Simulation summary

PBE+D3(BJ) predicts that CoNiO4 (R-3m, #166) (-1.5% axial strain in the [11-20] direction) has a mean density of states in a window of roughly ±0.2 eV centred on EF of 0.395 states/eV per atom, a spin polarization around the Fermi energy of -72.30 %, a maximum spin magnetic moment on a single atom of 0.741 Bohr magnetons, a strain energy of 2.105 meV/atom and a σ_uniaxial (tensile > 0) of -4.256 GPa.

DFT-PBEsol gives MnFeCo (P3m1, #156) (+2.4% axial strain in the [11-20] direction) (remark: doubtful) a mean density of states in a window of roughly ±0.2 eV centred on EF of 1.388 states/eV per atom, a mean Fermi velocity ⟨vF⟩ of 2.884 10⁵ m/s, a spin polarization around the Fermi energy of -5.95 %, a maximum spin magnetic moment on a single atom of 0.844 Bohr magnetons, a strain energy of 7.469 meV/atom and a σ_uniaxial (tensile > 0) of 9.445 GPa.

DFT-PBEsol gives CaLi2Si2 (I4/mmm, #139) (under 6 GPa pressure) a mean density of states in a window of roughly ±0.2 eV centred on EF of 0.281 states/eV per atom.

DFT-PBEsol gives Y2FeCo3B4 (C222, #21) a mean density of states in a window of roughly ±0.2 eV centred on EF of 0.422 states/eV per atom.